compound & system & functional & result \\
\hline
clean Co(0001) & ordered monolayer of the alkyne C6H10 (R-C≡CH → RCC* + ½ H2, R = butyl), 1-molecule cell, 3.81 molecules/nm² & rev-vdW-DF2 & n(gauche) for the tail bonds 0 per cell; average number of bonds anchoring the adsorbate to the surface 6 per molecule; mean bond length between adsorbate C and surface Co 2.01 Å \\
pristine TiN(100) & ordered monolayer of the sulfonic acid C12H26O3S (R-SO3H → RSO3* + ½ H2, R = dodecyl), 2-molecule cell, 3.2 molecules/nm² & rev-vdW-DF2 & n(gauche) for the tail bonds 0 per cell; average number of bonds anchoring the adsorbate to the surface 2 per molecule; mean bond length between adsorbate O and surface Ti 2.10 Å \\
bare W(110) & ordered monolayer of the phosphonic acid C10H6F17O3P (R-PO(OH)2 → RPO3H* + ½ H2, R = 1H,1H,2H,2H-perfluorodecyl), 2.83 molecules per nm², 1 per cell & rev-vdW-DF2 & n(gauche) for the tail bonds 0 per cell; average number of bonds anchoring the adsorbate to the surface 3 per molecule; mean bond length between adsorbate O and surface W 2.26 Å \\
bare Cu(111) & ordered monolayer of the phosphonic acid C8H19O3P (R-PO(OH)2 → RPO3* + H2, R = octyl), 3.64 molecules per nm², 1 per cell & rev-vdW-DF2 & n(gauche) for the tail bonds 0 per cell; average number of bonds anchoring the adsorbate to the surface 5 per molecule; mean bond length between adsorbate O and surface Cu 2.09 Å \\
clean monoclinic HfO$_2$(-111) & ordered monolayer of the thiol C11H22S (R-SH → RS* + H*, R = undec-10-enyl, H* on a surface anion), 1-molecule cell, 2.29 molecules/nm² & rev-vdW-DF2 & n(gauche) for the tail bonds 0 per cell; average number of bonds anchoring the adsorbate to the surface 2 per molecule; mean bond length between adsorbate S and surface Hf 2.75 Å \\